Ti$_{2}$BiN [Cmcm, No. 63] by r2SCAN meta-GGA => computed band-gap energy 0.0 eV
Ca$_{3}$Bi$_{2}$Sc$_{3}$S$_{4}$ [P$\bar{3}$m1, No. 164], (01$\bar{1}$4) surface plane by r2SCAN meta-GGA => workfunction 2.9 eV
Cs$_{3}$Y$_{2}$I$_{9}$ [P$\bar{3}$m1, No. 164] by r2SCAN meta-GGA => formation energy from the elements -1.7 eV/atom
Ra$_{2}$P [I$\bar{4}$2d, No. 122], (110) surface plane by r²SCAN+D4 => surface energy 0.4 J/m^2
YSbO$_{3}$ [R$\bar{3}$, No. 148] by r²SCAN+U => crystallographic density D$_{x}$ 4.52 g/cc
YAu3 [Pmmn] by r2SCAN meta-GGA => shear modulus of elasticity 28 GPa, Young's modulus (Y) 78 GPa
Cs$_{2}$GeAs$_{2}$ [Ibam, No. 72] by r2SCAN meta-GGA => computed band-gap energy 1.2 eV
ZnTi$_{2}$O$_{4}$F$_{2}$ [C2, No. 5] by r2SCAN meta-GGA => crystallographic density D$_{x}$ 4.27 g/cc, energy relative to the most stable decomposition products 12 meV atom⁻¹, cohesive energy 5.73 eV/atom
KSnP [P6$_{3}$mc, No. 186] by r2SCAN meta-GGA => crystallographic density D$_{x}$ 3.53 g/cc, energy relative to the most stable decomposition products -45 meV atom⁻¹, cohesive energy 2.96 eV/atom
KAlAs4 [Pnma], (013) surface by r2SCAN meta-GGA => ionization potential (IP) 3.8 eV
Sr$_{8}$HfIr$_{4}$Ta$_{3}$O$_{24}$ [P$\bar{1}$, No. 2] by r2SCAN meta-GGA => formation energy from the elements -2.7 eV/atom
defect chalcopyrite CdAl$_{2}$Te$_{4}$ [I$\bar{4}$, No. 82] by G0W0@r²SCAN => min. E$_{g}$^dir (G0W0, r2SCAN start) 3.01 eV, E$_{g}$,dir − E$_{g}$ (G0W0 on r2SCAN) 0.00 eV
Li$_{2}$Sr$_{3}$Sc$_{2}$O$_{5}$Te$_{2}$ [I4/mmm, No. 139] by HSE06 hybrid DFT => computed band-gap energy 3.2 eV
NbV$_{2}$S$_{4}$ [P2$_{1}$/m, No. 11] by r2SCAN meta-GGA => shear modulus of elasticity 50 GPa, Young's modulus (Y) 120 GPa
SrNi2 [P-3m1] by r²SCAN+rVV10 => cell volume per atom 22 Å3/atom
CaRhAl [Pnma, No. 62], (201) surface plane by r2SCAN meta-GGA => surface energy 1.1 J/m^2
barium monoaluminate [P6$_{3}$22, No. 182] by r²SCAN+rVV10 => crystallographic density D$_{x}$ 4.11 g/cc, energy relative to the most stable decomposition products -13 meV atom⁻¹, cohesive energy 6.38 eV/atom; vs experimental value: BaAl2O4 (P63): density = 3.99 g/cm³
ScTiCN [P4/mmm, No. 123] by r2SCAN meta-GGA => formation energy from the elements -1.5 eV/atom
GdSc$_{23}$Te$_{12}$S$_{24}$ [Pmm2, No. 25], (021) surface plane by r²SCAN+rVV10 => surface energy 0.5 J/m^2
W$_{2}$Cr$_{3}$Ga [P$\bar{3}$m1, No. 164], (10$\bar{1}$4) surface plane by r2SCAN meta-GGA => surface energy 3.0 J/m^2
indium(I) tetrafluoroborate [Pnma, No. 62] by r²SCAN+rVV10 => shear modulus of elasticity 5 GPa, Young's modulus (Y) 15 GPa
In$_{5}$Ge$_{4}$Se$_{14}$ [C2/m, No. 12] by r²SCAN+rVV10 => cell volume per atom 26 Å3/atom
Cs$_{3}$Al$_{2}$H$_{3}$F$_{6}$ [P6$_{3}$/mmc, No. 194] by HSE06 hybrid DFT => computed band-gap energy 6.2 eV
CsTi$_{15}$AlSn$_{4}$Bi$_{4}$ [Amm2, No. 38] by r²SCAN+rVV10 (remark: the magnetic order is undecided) => magnetic moment 0.1 μB per atom
Be$_{8}$PbGe$_{7}$P$_{16}$ [P$\bar{4}$, No. 81], (112) surface plane by r2SCAN meta-GGA => surface energy 1.1 J/m^2
CuIrTe2 [Pnnm], (120) surface by r²SCAN+rVV10 => workfunction 4.6 eV
LiB$_{4}$N$_{4}$ [C2/m, No. 12] by r²SCAN+rVV10 => shear modulus of elasticity 70 GPa, Young's modulus (Y) 171 GPa
Si$_{4}$B$_{6}$O$_{17}$ [C2, No. 5] by HSE06 hybrid DFT => computed E$_{g}$^dir 7.17 eV
Be$_{2}$V$_{2}$O$_{7}$ [P$\bar{1}$, No. 2] by r²SCAN+rVV10 => bulk modulus B$_{0}$ 101 GPa
PtZn$_{3}$ [Cm, No. 8] by r2SCAN meta-GGA => formation energy from the elements -0.4 eV/atom
Co2Mn4O11 [C2/c] by r²SCAN+U => cell volume per atom 9 Å3/atom
TiV$_{12}$N$_{3}$ [P$\bar{1}$, No. 2] by r2SCAN meta-GGA => formation energy from the elements -0.6 eV/atom